{"formula": "PbSnO2", "sg": "Pma2", "case": "+1% biaxial strain in the (001) plane", "xc": "PBE0@PBE", "remark": "doubtful: the k-points may have missed a band edge, or a crossing of bands", "computed bandgap energy [eV]": 3.1}
{"formula": "NbLi2AsO6", "sg": "R3, rhombohedral", "xc": "GGA-PBE", "remark": "doubtful", "effective mass of electrons [mₑ]": 1.10}
{"formula": "Zn3MgO4", "sg": "P3m1, trigonal", "case": "under biaxial strain of +1% in the (0001) plane, other dimensions fixed", "xc": "GGA-PBE", "strain energy [meV/atom]": 2.157, "mean biaxial stress (tension positive) [GPa]": 2.796}
{"formula": "TaNbN2", "sg": "P-6m2, hexagonal", "xc": "LDA", "ΔHf [eV per atom]": -1.5}
{"formula": "cubic Na3SbS4", "case": "at p = 0.5 GPa", "xc": "PBEsol+D3(BJ)", "computed bandgap energy [eV]": 1.8}
{"formula": "ZnMg2O3", "sg": "Pmmm, orthorhombic", "case": "at p = 4.5 GPa", "xc": "vdW-DF-C09", "mean atomic volume [Å³ per atom]": 9}
{"formula": "CdHgSe2", "sg": "P3m1, trigonal", "xc": "PET-OMAD-S+D3(BJ) (machine-learned potential)", "remark": "without LO-TO splitting", "maximum zone-center phonon frequency (no LO-TO splitting) [cm⁻¹]": 191}
{"formula": "InCu2Ag", "sg": "F-43m, cubic", "xc": "PET-OMat-S (machine-learned potential)", "mean atomic volume [Å³ per atom]": 16}
{"formula": "Sr2ZrSnO6", "sg": "P4/mmm", "xc": "rigid-ion Morse (force field)", "B0 [GPa]": 167}
{"formula": "ScB2N3", "sg": "Cm", "case": "+1% biaxial strain in the (001) plane", "xc": "GGA-PBE", "maximum first-shell Sc–neighbour separation r_max [angstrom]": 2.119, "(001) out-of-plane strain [%]": -0.475}
{"formula": "GePb4", "sg": "R-3m, rhombohedral", "xc": "GGA-PBEsol", "B0 [GPa]": 34}
{"formula": "Sc4CdZnO8", "sg": "F-43m, cubic", "xc": "MACE-MPA-0 (machine-learned potential)", "vL (polycrystal) [km/s]": 7.005, "S-wave velocity of the polycrystalline material [km/s]": 3.587, "Debye characteristic temperature from elastic data [K]": 511.8}
{"formula": "Co3MgO4", "sg": "P3m1, trigonal", "xc": "GGA-PBEsol", "remark": "not the ground state; without LO-TO splitting", "maximum zone-center phonon frequency (no LO-TO splitting) [cm⁻¹]": 572}
{"formula": "PbSnGe2", "sg": "P-4m2, tetragonal", "xc": "GGA-PBEsol", "ΔHf [eV per atom]": 0.1}
{"formula": "Cu2BaO2", "sg": "I41/amd, tetragonal", "xc": "LDA+U", "computed bandgap energy [eV]": 1.7}
{"formula": "CdPbS2", "sg": "P3m1, trigonal", "case": "at p = 2 GPa", "xc": "GGA-PBEsol", "remark": "doubtful", "directional harmonic mean hole mass ⟨1/mh*⟩⁻¹ [mₑ]": 0.618}